DFT results

| crystal | case | method | remark | stable charge across the gap of Si [e] |
|---|---|---|---|---|
| an O vacancy near the interface of nitrided SiO2 on Si(110) | 3.4 Å into the amorphous SiO2 from interface 1, at a site bonded to 2 Si | HSE | one site in one model; shallow levels aren't counted | 0.00 |
| threefold-coordinated Sb bonded to two N and one O, in place of a Si dangling bond, near the Si2N2O/Si(001) interface | at a depth of 3.4 Å in amorphous Si2N2O from interface 2 | HSE | one site in one model; shallow levels aren't counted | 0.00 |
| interstitial O near the interface of Hf0.5Zr0.5O2/SiO2 on Si(001) | 0.6 Å into Si from interface 1, upper Si(001)/SiO2 interface, 2 Si bonds at q = 0, 2 Si bonds at q = -2 | r²SCAN | one site in one model; shallow levels aren't counted; the defect moves or rebonds away from this site | 0.00 |
| interstitial O atom near the interface of a HfSiO4 layer on Si(001) | 0.5 Å into the Si from interface 2, the lower (001) face of Si against HfSiO4, bonded to 2 Si at charge 0 | TASK | one site in one model; shallow levels aren't counted | 0.00 |
| a regular Si-Si bond with added H and OH near the interface of Si4O5N2 on Si(001) | 0.1 Å into the amorphous Si4O5N2 from interface 2 | TASK | one site in one model; shallow levels aren't counted; a lower structure may be missing; its depth differs with its charge | 0.00 |
| N_Si + H near the HfO2/Si(001) interface | 1.8 Å deep in Si, interface 1, top HfO2/Si(001) interface | HSE | one site in one model; shallow levels aren't counted; includes a wider rearrangement of the stack; its depth differs with its charge | 0.00 |